Calculated properties

Calculations on NdSb(100) grown on LaBr3(11-20) with r2SCAN+rVV10 yield a smallest cross-interface atomic separation of 2.86 Å and an interface dipole Δ of -0.43 eV. Calculations on C2/c Nb2O5(001) on C2/c Y2SiO5(20-1) with r2SCAN+rVV10 with HSE06 band edges yield a valence-band offset (Nb2O5 minus Y2SiO5) of -0.44 eV and a conduction-band offset (Nb2O5 minus Y2SiO5) of -2.89 eV.